DFT results

| Formula | Symmetry | System | Functional | Result | measured |
|---|---|---|---|---|---|
| CoFeSi₄ | R3̄m | uniaxial [11̄00] strain of -2.4% | GGA-PBEsol | density of states within about 0.2 eV of the Fermi energy 0.593 states/eV per atom; strain energy 2.879 meV/atom; uniaxial stress (tension positive) -3.107 GPa | - |
| Ga4SeTe5 | R-3m | - | DFT-LDA | density of states within about 0.2 eV of the Fermi energy 0.424 states/eV per atom | - |
| NiCo₂MnB₄ | Pm | - | r2SCAN meta-GGA | density of states within about 0.2 eV of the Fermi energy 0.297 states/eV per atom; spin polarisation near the Fermi level -45.02 %; largest atomic spin magnetic moment 1.688 μB | - |
| Al₅CuPt₂IrCo | Pm | constrained to the CoIrNi₂CuAl₅ lattice | revTPSS | density of states within about 0.2 eV of the Fermi energy 0.296 states/eV per atom | - |
| Rh₃Mo₂ | P3̄m1 | - | GGA-PBEsol | density of states within about 0.2 eV of the Fermi energy 1.334 states/eV per atom | - |
| TaYTe₄ | P6̄m2 | pressure: 1.5 GPa | revTPSS | density of states within about 0.2 eV of the Fermi energy 0.922 states/eV per atom | - |
| 1T-TiSe₂ | - | -0.5% (0001) biaxial strain | PBE+D3(BJ) | density of states within about 0.2 eV of the Fermi energy 0.316 states/eV per atom; average v_F 4.302 10⁵ m/s; strain energy 0.561 meV/atom; mean in-plane stress σ_∥ (positive = tensile) -0.675 GPa | - |
| B2 RhY | Pm3̄m | pressure: 4 GPa | r2SCAN meta-GGA | density of states within about 0.2 eV of the Fermi energy 0.491 states/eV per atom; average v_F 5.271 10⁵ m/s | - |
| B2 AlCo | Pm3̄m | - | GGA-PBE | density of states within about 0.2 eV of the Fermi energy 0.453 states/eV per atom; average v_F 3.059 10⁵ m/s; Hill-averaged shear modulus G_H 109.3 GPa; E_VRH 272.4 GPa; second-order elastic constant C11 272.9 GPa; second-order elastic constant C44 146.3 GPa | Young's modulus = 300 GPa |
| CuZn2O3 | P3m1 | - | GGA-PBE | density of states within about 0.2 eV of the Fermi energy 0.532 states/eV per atom | - |
| PdGeO2 | R-3m | - | GGA-PBEsol | density of states within about 0.2 eV of the Fermi energy 0.624 states/eV per atom; average v_F 2.490 10⁵ m/s | - |
| ZrTiC₂ | P4/mmm | - | DFT-LDA | density of states within about 0.2 eV of the Fermi energy 0.162 states/eV per atom; average v_F 4.916 10⁵ m/s | - |